Calculated properties

## Sc₂Pt₁₀SbAs (space group #139)
HSE06 results
remark: doubtful: the average over energy may be far from the value at the Fermi level itself, and can even change the other way
density of states within about 0.4 eV of the Fermi energy: 0.147 states/eV per atom

## Sc₂NiAl₈ (space group #123), neutral native Ni interstitial, periodic cell with 44 atoms
TASK results
density of states within about 0.4 eV of the Fermi energy: 0.292 states/eV per atom

## TiNb₃Mo₅ (space group #44)
PBEsol results
density of states within about 0.4 eV of the Fermi energy: 0.796 states/eV per atom
excess enthalpy over a mechanical mixture of I4/mmm Nb₄Mo₅ and I4/mmm Ti₄Mo₅: 2.193 meV per atom

## Zr₂TaC₂N (space group #156)
SCAN results
density of states within about 0.4 eV of the Fermi energy: 0.266 states/eV per atom

## L21 VRu₂Ga, Mn replacing Ru, 1-in-16 replacement
LDA results
density of states within about 0.4 eV of the Fermi energy: 0.430 states/eV per atom

## Hf₂InN (space group #194), Zr replacing Hf, 1-in-16 replacement
HSE06 results
density of states within about 0.4 eV of the Fermi energy: 0.288 states/eV per atom

## NbW₄CrN₆ (space group #187)
HSE06 results
remark: not the ground state
density of states within about 0.4 eV of the Fermi energy: 0.331 states/eV per atom
spin polarization around the Fermi energy: 3.35 %
maximum local spin moment: 2.257 μB

## Ni₂In₃ (space group #164), Ti replacing In (11-fold site), 1-in-18 replacement
LDA results
density of states within about 0.4 eV of the Fermi energy: 0.392 states/eV per atom

## Pt₇Cu (space group #225), Bi replacing Cu, 1-in-4 replacement
rev-vdW-DF2 results
density of states within about 0.4 eV of the Fermi energy: 1.112 states/eV per atom

## SrAgO2 (space group P4/mmm), neutral H interstitial, 32-atom cell
HSEsol results
density of states within about 0.4 eV of the Fermi energy: 0.097 states/eV per atom

## Mg₂MoPd₉ (space group #123), Cd replacing Mg, 1-in-8 replacement
optPBE-vdW results
density of states within about 0.4 eV of the Fermi energy: 0.788 states/eV per atom

## RuCoGa₂ (space group #225), neutral Ga vacancy, periodic cell with 32 atoms
r2SCAN results
density of states within about 0.4 eV of the Fermi energy: 0.778 states/eV per atom